First-principles data

crystal & space group & theory & result \\
\hline
Hf4SnC2S & P-6m2 & r2SCAN & states at Fermi level with spin-orbit coupling 0.33 per eV per atom \\
orthorhombic ZrFe$_6$Ga$_6$ & Immm & r2SCAN & elastic constant (C11) 253 GPa; elastic constant (C12) 55.9 GPa; elastic constant (C13) 101 GPa; elastic constant (C22) 283 GPa; elastic constant (C23) 56.3 GPa; elastic constant (C33) 269 GPa \\